First-principles data

Task: estimate the PBE+D3(BJ) result for ordered WSe<sub>1.5</sub>Te<sub>0.5</sub> (space group P-3m1).
Answer: electron effective mass 0.49 mₑ

Task: estimate the r2SCAN result for α-sodium carbonate.
Answer: electron effective mass 0.61 mₑ

Q: What does PBE+D3(BJ) give for Bi2Te2ClI (space group P3m1)?
A: The electron effective mass is 0.22 mₑ.

Task: estimate the PBEsol result for La<sub>4</sub>Ti<sub>3</sub>O<sub>12</sub> (space group R-3) (-2.25% biaxial strain in the (0001) plane, other dimensions held).
Answer: electron effective mass 1.48 mₑ